Simulation summary

A random alloy of Sn0.889Hf0.111Se2 (P-3m1) was studied in r2SCAN+rVV10, where its ΔH_mix equals 17.8 meV per atom, its enthalpic interaction parameter equals 0.540 eV per shared site, its mass density equals 5.97 g/cm³ and its excess volume relative to Vegard's law equals 0.3 %.
A random alloy of InAs0.756Sb0.244 (F-43m) was studied in r2SCAN+rVV10, where its ΔH_mix equals 13.0 meV per atom, its enthalpic interaction parameter equals 0.140 eV per shared site, its mass density equals 5.64 g/cm³ and its excess volume relative to Vegard's law equals -0.1 %.
A random alloy of Ca4Bi0.467As1.533O (I4/mmm) was studied in r2SCAN+rVV10, where its ΔH_mix equals 9.7 meV per atom, its enthalpic interaction parameter equals 0.189 eV per shared site, its mass density equals 3.96 g/cm³ and its excess volume relative to Vegard's law equals 0.3 %.
A random alloy of Ca0.75Sr0.25SiO3 (P-1) was studied in r2SCAN, where its ΔH_mix equals 2.4 meV per atom, its enthalpic interaction parameter equals 0.065 eV per shared site, its mass density equals 3.29 g/cm³ and its excess volume relative to Vegard's law equals 0.1 %.
A random alloy of Ga0.378In0.622Sb (F-43m) was studied in r2SCAN+rVV10, where its ΔH_mix equals 12.2 meV per atom, its enthalpic interaction parameter equals 0.104 eV per shared site, its mass density equals 5.66 g/cm³ and its excess volume relative to Vegard's law equals -0.1 %.
A random alloy of SrZr0.5Sn0.5O3 (I4/mcm) was studied in r2SCAN (remark: The cell didn't keep the structure that is given, since the atoms of one kind of site moved 0.34 Å together, so its values are those of a distorted form), where its ΔH_mix equals -12.6 meV per atom, its enthalpic interaction parameter equals -0.252 eV per shared site, its mass density equals 5.88 g/cm³ and its excess volume relative to Vegard's law equals 0.1 %.
Within r2SCAN+rVV10, a random alloy of Ba1.125Sr1.875GeO (Pnma) is found to have a ΔH_mix of 18.5 meV per atom, an enthalpic interaction parameter of 0.131 eV per shared site, a mass density of 4.95 g/cm³ and an excess volume relative to Vegard's law of 0.4 %.
A random alloy of Cr0.25Zr0.75B2 (P6/mmm) was studied in r2SCAN, where its ΔH_mix equals 77.2 meV per atom, its enthalpic interaction parameter equals 1.236 eV per shared site, its mass density equals 5.81 g/cm³ and its excess volume relative to Vegard's law equals 1.9 %.
A random alloy of AgInTe1.25Se0.75 (I-42d) was studied in r2SCAN+rVV10, where its ΔH_mix equals 8.5 meV per atom, its enthalpic interaction parameter equals 0.072 eV per shared site, its mass density equals 5.89 g/cm³ and its excess volume relative to Vegard's law equals -0.2 %.
A random alloy of Hf0.633Zr0.367S3 (P21/m) was studied in r2SCAN+rVV10, where its ΔH_mix equals 0.1 meV per atom, its enthalpic interaction parameter equals 0.002 eV per shared site, its mass density equals 4.88 g/cm³ and its excess volume relative to Vegard's law equals 0.1 %.
A random alloy of Mg1.238Pd0.762Si (Fm-3m) was studied in r2SCAN (remark: The cell didn't keep the structure that is given, since its atoms moved up to 1.2 Å from their sites, so its values are those of a distorted form), where its ΔH_mix equals 85.6 meV per atom, its enthalpic interaction parameter equals 0.545 eV per shared site, its net magnetic spin moment μ_spin equals 0.00 μB per atom, its mass density equals 4.14 g/cm³ and its excess volume relative to Vegard's law equals -0.8 %.
Within r2SCAN, a random alloy of Al4C2.25Si0.75 (R-3m) (remark: The cell didn't keep the structure that is given, since its atoms moved up to 1.3 Å from their sites, so its values are those of a distorted form) is found to have a ΔH_mix of 146.8 meV per atom, an enthalpic interaction parameter of 1.827 eV per shared site, a mass density of 2.75 g/cm³ and an excess volume relative to Vegard's law of -0.2 %.
A random alloy of LaV0.375Y0.625O3 (Pnma) was studied in r2SCAN+U, where its ΔH_mix equals 36.6 meV per atom, its enthalpic interaction parameter equals 0.782 eV per shared site, its mass density equals 6.15 g/cm³ and its excess volume relative to Vegard's law equals 0.6 %.
Within r2SCAN+U, a random alloy of Sr2Cr0.75Al0.25TaO6 (Fm-3m) (remark: The cell didn't keep the structure that is given, since the atoms of one kind of site moved 0.18 Å together, so its values are those of a distorted form) is found to have a ΔH_mix of -0.3 meV per atom, an enthalpic interaction parameter of -0.016 eV per shared site, a mass density of 6.80 g/cm³ and an excess volume relative to Vegard's law of -0.2 %.
A random alloy of Sn0.75Pt0.25O2 (P42/mnm) was studied in r2SCAN, where its ΔH_mix equals 1.9 meV per atom, its enthalpic interaction parameter equals 0.030 eV per shared site, its net magnetic spin moment μ_spin equals 0.00 μB per atom, its mass density equals 7.97 g/cm³ and its excess volume relative to Vegard's law equals 0.1 %.
A random alloy of Gd0.375Bi0.625VO4 (I4_1/amd) was studied in r2SCAN, where its ΔH_mix equals 1.2 meV per atom, its enthalpic interaction parameter equals 0.031 eV per shared site, its mass density equals 5.97 g/cm³ and its excess volume relative to Vegard's law equals 0.0 %.